Simulation summary

Mg3ZnAl3 [P63/m], (10-11) surface, 7.7 Å film; AM05; density of states N(E) averaged over approximately E_F ± 0.2 eV: 0.418 states/eV per atom